First-principles data

## bare C54-TiSi2(001), surface Si atom (bonded to Ti and 2 Si, and to F and N of the adsorbate; 0.7 Å above the adsorbate-free surface's top heavy atom) beside reacted NF3 (split into N (on Si and Ti), F (on Si) and 2 × F (on Ti)), coverage 0.64 per nm²
RPBE ΔSCF on r²SCAN+rVV10 geometries results
remark: its lab check passed, but had no case like this; the thin slab distorts; the surface is metastable, as it has a lower form; other products may be lower
binding energy E_b of the silicon 2p3/2 level with respect to the Fermi energy after calibration to one experimental line: 100.91 eV
binding energy offset of the silicon 2p3/2 photoemission peak from the substrate's own peak: 1.83 eV

## Si(100)-(2×1), with one F on each dimer atom, surface Si atom (bonded to 3 Si, and to O of the adsorbate; 1.4 Å below the adsorbate-free surface's top heavy atom) beside reacted AlMe2(OiPr) (turned into C5H13AlFO (with F from the slab, on Si)), coverage 0.85 per nm²
r²SCAN ΔSCF on r²SCAN+rVV10 geometries results
remark: its lab check passed, but had no case like this; other products may be lower
Si 2p3/2 binding energy (referenced to the vacuum level of the adsorbate-free surface, calibrated to one measured line): 106.71 eV
binding energy offset of the silicon 2p3/2 photoemission peak from the substrate's own peak: 1.17 eV
initial-state contribution to the substrate-referenced silicon 2p3/2 binding-energy shift: 0.87 eV
core-hole screening contribution to the Si 2p3/2 BE shift relative to the substrate signal: 0.30 eV

## amorphous SiO2 with 4.1 OH per nm², Si atom (in C2H8NOSi; bonded to H, O and N, and to O of the surface) of the adsorbed product of the step O-SiH(NMe2)2* + H2O → O-SiH(NMe2)(OH)* + HNMe2 (earlier: SiH(NMe2)3 binds at O-H and loses NMe2 as HNMe2), coverage 0.69 per nm²
PBEsol ΔSCF on r²SCAN+rVV10 geometries results
remark: its lab check passed, but had no case like this; one small patch, and a learned potential made the glass; the surface is metastable, as it has a lower form; the product may have lower forms
Si 2p3/2 binding energy (referenced to the vacuum level of the adsorbate-free surface, calibrated to one measured line): 107.36 eV
binding energy offset of the silicon 2p3/2 photoemission peak from the substrate's own peak: -1.23 eV

## β-Si3N4(0001) with 6.0 Si-H and 6.0 NH per nm², surface Si atom (bonded to H and 3 N; 0.1 Å below the surface's top heavy atom; one of 9 alike)
HSE06 ΔSCF on r²SCAN+rVV10 geometries results
remark: its lab check passed, but had no case like this
Si 2p3/2 binding energy (referenced to the vacuum level, calibrated to one measured line): 105.55 eV
binding energy offset of the silicon 2p3/2 photoemission peak from the substrate's own peak: -0.06 eV

## clean NiSi(010) slab (Miller indices referred to the Pnma cell with b shortest), Si atom (in SiH; bonded to H, and to 4 Ni and Si of the surface) of reacted SiH2 (split into SiH (on Ni and Si) and H (on Ni)), surface concentration Γ = 0.89 nm⁻²
RPBE ΔSCF on r²SCAN+rVV10 geometries results
remark: its lab check passed, but had no case like this; the thin slab distorts; the surface is metastable, as it has a lower form; other products may be lower
binding energy E_b of the silicon 2p3/2 level with respect to the Fermi energy after calibration to one experimental line: 99.81 eV
binding energy offset of the silicon 2p3/2 photoemission peak from the substrate's own peak: 0.13 eV

## clean CoSi2(111) surface with Si–Co–Si trilayer termination, Si atom (in SiH3; bonded to 3 H, and to Co of the surface) of reacted Si2H6 (split into SiH3 (on Co) and SiH3 (on Co and Si)), surface concentration Γ = 0.91 nm⁻²
PBEsol ΔSCF on r²SCAN+rVV10 geometries results
remark: its lab check passed, but had no case like this; other products may be lower
binding energy E_b of the silicon 2p3/2 level with respect to the Fermi energy after calibration to one experimental line: 99.36 eV
binding energy offset of the silicon 2p3/2 photoemission peak from the substrate's own peak: -0.22 eV

## gaseous trichlorosilane (SiHCl3), Si atom (bonded to H and 3 Cl), in the isolated-molecule limit
HSE06 ΔSCF on r²SCAN+rVV10 geometries results
Si 2p3/2 binding energy (referenced to the vacuum level, calibrated to one measured line): 109.61 eV
Si 2p3/2 core-level shift with respect to Si bound to 4 H atoms in gaseous SiH4: 2.51 eV